Simulation summary

We ran DFT (PBEsol) on interstitial Al in 4H-SiC in P63mc (in the lowest form on its migration path) (remark: not checked against measurements) and found that its lowest principal value of the elastic dipole (positive if it expands the crystal) (charge +3, Fermi level at the valence band top) is 6.9 eV, its middle principal value of the elastic dipole (positive if it expands the crystal) (charge +3, Fermi level at the valence band top) is 21.1 eV and its highest principal value of the elastic dipole (positive if it expands the crystal) (charge +3, Fermi level at the valence band top) is 21.1 eV.
When the Re_Co defect in CaF2-type cobalt disilicide is calculated with DFT (r2SCAN) (remark: not checked against measurements), the lowest principal value of the elastic dipole (positive if it expands the crystal) is 5.4 eV, the middle principal value of the elastic dipole (positive if it expands the crystal) is 12.9 eV and the highest principal value of the elastic dipole (positive if it expands the crystal) is 16.8 eV.
When Cl on O's site in monoclinic ZrO2 in P21/c (in its lowest form at each charge) is calculated with hybrid DFT (HSE06) (remark: not checked against measurements), the lowest principal value of the elastic dipole (positive if it expands the crystal) (charge +1, Fermi level at the valence band top) is -1.9 eV, the middle principal value of the elastic dipole (positive if it expands the crystal) (charge +1, Fermi level at the valence band top) is 6.0 eV and the highest principal value of the elastic dipole (positive if it expands the crystal) (charge +1, Fermi level at the valence band top) is 22.5 eV.
When an O_P-O_P pair in zinc-blende indium monophosphide in F-43m, No. 216 (ground-state configuration in each charge state) is calculated with DD-r2SCAN, the lowest principal value of the elastic dipole (positive if it expands the crystal) (charge +2, Fermi level at the valence band top) is -14.3 eV, the middle principal value of the elastic dipole (positive if it expands the crystal) (charge +2, Fermi level at the valence band top) is -10.1 eV and the highest principal value of the elastic dipole (positive if it expands the crystal) (charge +2, Fermi level at the valence band top) is -3.7 eV.